Task: estimate the rev-vdW-DF2 result for CH2N(CH)CH2 on Pt(111).
Answer: d_min(C–Pt), adsorbate C to surface Pt 2.01 Å, length of the longest C-H bond within the adsorbed species 1.10 Å and length of the longest C-N bond within the adsorbed species 1.47 Å